Calculated properties

rev-vdW-DF2 gives the reaction cyclo[C(CH2CH3)CH2CH2CH2CH2]* → cyclo[C(CH2CH3)CH2CH2CH2CH]* + H* on Co/Si-terminated CoSi2(110) (remark: not checked against measurements) a ΔE of reaction with adsorbates at infinite separation of -0.18 eV. RPBE//rev-vdW-DF2 predicts that SiH₂Cl₂* ⟶ SiH₂Cl* + Cl* on a 8.9 nm⁻² Cl-precovered, Si-terminated Mo₃Si(110) surface (A = 1.35 nm²) (remark: not checked against measurements; it may split as it lands; the layer rearranges into a higher form than its reference, and a lower one may exist) has a ΔE of reaction with adsorbates at infinite separation of 3.41 eV. rev-vdW-DF2//r2SCAN+rVV10 gives the reaction N-H* + InMe3 → N-InMe2* + CH4 (first ligand exchange) on amorphous Si3N4 with 4.3 NH2 and 4.3 NH per nm² (1.16 nm² cell) (remark: not checked against measurements; its edge-sharing tetrahedra may be unusually reactive; one patch of a glass that a learned potential made) an overall reaction energy ΔE (isolated reactants → isolated products) of -1.42 eV, a reaction energy ΔEr before product desorption, referenced to the separated reactants of -1.61 eV and a volatile by-product desorption energy of 0.19 eV. rev-vdW-DF2 on r2SCAN+rVV10 geometries predicts that the reaction C=C + HBr → C(Br)-CH of one molecule with one C=C bond in a-C:H with a hydrogen content of 36 at.% (simulation cell C₉₆H₅₄) (at one 1.37 Å bond picked for a low product, with the attacked C bonded to 1 H and 2 C, and the double bond's other C to 3 C at angles of 108° and 127° to the bond) (remark: the same calculation in r2SCAN+rVV10 missed its lab check on reaction energies; the glass is a bond-switching model) has an energy of the product minus that of the free molecule plus the empty glass of -1.71 eV.